zinc-blende InAs (F-43m), Sn on As's site, charge -1; DFT-PBEsol (remark: the host's gap nearly or wholly closes in this functional); on-site force constant of Sn (in any direction): 9.7 eV/Å²
wurtzite ZnO (P63mc), Sn on Zn's site, charge +2; DFT-HSE06; on-site force constant of Sn (softest direction): 25.8 eV/Å²; on-site force constant of Sn (intermediate direction): 30.1 eV/Å²; on-site force constant of Sn (stiffest direction): 30.1 eV/Å²
beta-Si3N4 (P63/m), Sn on Si's site, neutral; DFT-HSE06 (remark: its small supercell probably lowers the symmetry); on-site force constant of Sn (softest direction): 27.7 eV/Å²; on-site force constant of Sn (intermediate direction): 32.5 eV/Å²; on-site force constant of Sn (stiffest direction): 37.6 eV/Å²
zincblende boron arsenide, Sn-for-As substitution, charge state -1; DFT-r2SCAN; on-site force constant of Sn (in any direction): 19.1 eV/Å²
B3 aluminium phosphide, Sn-for-P substitution, charge state -1; DFT-HSE06; on-site force constant of Sn (in any direction): 12.5 eV/Å²
4H-silicon carbide (P63mc), Sn-for-C substitution, 4H polytype, +2 charge state at the carbon h site; DFT-r2SCAN (remark: rough, as its electronic state depends on the k-points); on-site force constant of Sn (softest direction): 13.0 eV/Å²; on-site force constant of Sn (intermediate direction): 22.8 eV/Å²; on-site force constant of Sn (stiffest direction): 26.4 eV/Å²
aluminum arsenide, Sn-for-As substitution, charge state -1; DFT-r2SCAN; on-site force constant of Sn (in any direction): 11.7 eV/Å²
indium(III) phosphide, Sn-for-In substitution, charge state +1; DFT-HSE06; on-site force constant of Sn (in any direction): 11.3 eV/Å²
baddeleyite-type hafnium dioxide, Sn-for-Hf substitution, charge state -2; DFT-HSE06; on-site force constant of Sn (softest direction): 10.8 eV/Å²; on-site force constant of Sn (intermediate direction): 13.3 eV/Å²; on-site force constant of Sn (stiffest direction): 15.1 eV/Å²
zincblende GeSi, Sn-for-Si substitution, modeled as ordered, uncharged defect; DFT-r2SCAN; on-site force constant of Sn (in any direction): 12.4 eV/Å²